rhombohedral KLiBr₃ [R-3c] by revPBE+D3(BJ) → density of states within about 0.2 eV of the Fermi level 1.113 states/eV per atom
AuAlSSe [Pmn21] by GGA-PBE → density of states within about 0.2 eV of the Fermi level 0.192 states/eV per atom
hexagonal germanium(II) telluride [P6₃/mmc] by PW91 → density of states within about 0.2 eV of the Fermi level 0.134 states/eV per atom, energy relative to the R3m structure 73.14 meV/atom
NiAs-type molybdenum mononitride [P6₃/mmc] by GGA-PBE → density of states within about 0.2 eV of the Fermi level 0.487 states/eV per atom, mean Fermi velocity 6.841 10⁵ m/s
tetragonal copper(II) sulphide [P4₂/mmc] by GGA-PBEsol → density of states within about 0.2 eV of the Fermi level 0.381 states/eV per atom, mean Fermi velocity 6.397 10⁵ m/s
cubic Rb₂TeBrF₆ [Fm-3m] by optB88-vdW → density of states within about 0.2 eV of the Fermi level 0.423 states/eV per atom
cubic Sr₂CoWS₆ [Fm-3m], at 8 GPa by rVV10 (remark: doubtful) → density of states within about 0.2 eV of the Fermi level 0.325 states/eV per atom, spin polarisation near the Fermi level 36.47 %
tetragonal GeScInSe₄ [I-4m2], (001) plane strained biaxially by +3% by DFT-LDA → density of states within about 0.2 eV of the Fermi level 0.230 states/eV per atom
Ge3Sn [P-4m2], +1% biaxial strain in the (100) plane by GGA-PBEsol → density of states within about 0.2 eV of the Fermi level 0.079 states/eV per atom
GeSc2Se2Te2 [R3m], at 1 GPa by PBE+D3(BJ) → density of states within about 0.2 eV of the Fermi level 0.818 states/eV per atom
trigonal Zr₂SeTe₃ [P3m1] by DFT-LDA (remark: doubtful) → density of states within about 0.2 eV of the Fermi level 0.310 states/eV per atom
fluorite-type platinum dialuminide [Fm-3m], (001) plane strained biaxially by +2% by RPBE → density of states within about 0.2 eV of the Fermi level 0.409 states/eV per atom, mean Fermi velocity 9.695 10⁵ m/s, energy relative to the unstrained cell 6.554 meV/atom, mean in-plane stress, positive in tension 2.884 GPa
tetragonal TlCu₄Se₃ [P4/mmm], uniaxially strained by -2% along [001] by GGA-PBE → density of states within about 0.2 eV of the Fermi level 0.361 states/eV per atom
orthorhombic HfTiN [Cmmm], uniaxially strained by +3.6% along [001] by rVV10 → density of states within about 0.2 eV of the Fermi level 0.481 states/eV per atom
InGaNAs [R3m] by SCAN → density of states within about 0.2 eV of the Fermi level 0.091 states/eV per atom
tetragonal Nb₂Se₅ [I4/mmm], at 7.5 GPa by r²SCAN → density of states within about 0.2 eV of the Fermi level 0.641 states/eV per atom